First-principles data

- HfOs₂ (P6₃/mmc, hexagonal): r²SCAN+rVV10 D(E) averaged from about 0.4 eV below to about 0.4 eV above E_F 0.826 states/eV per atom
- Pt₅Ni₃Ge₂Si₆ (Pm, monoclinic), +2.25% [100] uniaxial strain, lateral dimensions fixed: vdW-DF D(E) averaged from about 0.4 eV below to about 0.4 eV above E_F 0.311 states/eV per atom
- ordered ScTe₀.₅Se₀.₅ (P3m1, trigonal), biaxial ε_∥ = +1.6%, (0001) plane: PBE+D3(BJ) (remark: doubtful: the average over energy may be far from the value at the Fermi level itself, and can even change the other way) D(E) averaged from about 0.4 eV below to about 0.4 eV above E_F 0.598 states/eV per atom
- Mg₁₄AgSb (P6̄m2, hexagonal): r²SCAN D(E) averaged from about 0.4 eV below to about 0.4 eV above E_F 0.347 states/eV per atom